Within GGA-PBE, trigonal CdPbSeTe (space group P3m1, No. 156) is found to have a me* of 0.36 m_0.
Ge2N2O (space group Imm2) (-3% uniaxial strain along [010]) was studied in GGA-PBE, where its me* equals 0.33 m_0.
YSc2InN4 (space group Pmm2) (+2% biaxial strain in the (001) plane, other dimensions held) was studied in rSCAN, where its me* equals 0.32 m_0.
monoclinic CdMnSe2 (space group Cm, No. 8) (under uniaxial strain of +2.25% in the [001] direction, other dimensions fixed) was studied in LDA, where its me* equals 0.13 m_0.
orthorhombic yttrium orthoaluminate (space group Imma, No. 74) (+0.75% [001] uniaxial strain) was studied in GGA-PBEsol, where its me* equals 0.79 m_0.
rhombohedral yttrium oxide (space group R-3c, No. 167) (biaxially strained by -2.4% in the (11-20) plane) was studied in WC, where its me* equals 0.51 m_0.
Within rev-vdW-DF2, orthorhombic ordered GeS0.5Se0.5 (space group Pmn21, No. 31) is found to have a me* of 0.28 m_0.
trigonal ordered Hg0.5Zn0.5Se (space group P3m1, No. 156) was studied in r²SCAN (remark: doubtful: the gap is so narrow that the bands may be inverted), where its me* equals 0.03 m_0.
Within AM05, rhombohedral ordered LiTa0.5Nb0.5O3 (space group R3, No. 146) (remark: doubtful) is found to have a me* of 1.22 m_0.
Within GGA-PBEsol, monoclinic ordered Ga0.5Al0.5As (space group Cm, No. 8) (ε_biax = +1.6% in the (100) plane, all other strains zero) (remark: doubtful) is found to have a me* of 0.09 m_0.
trigonal YLaAl2O6 (space group P-3m1, No. 164) was studied in GGA-PBEsol, where its me* equals 0.40 m_0.
Within LDA+SOC, trigonal ScBN2 (space group P3m1, No. 156) (remark: doubtful) is found to have a me* of 0.91 m_0.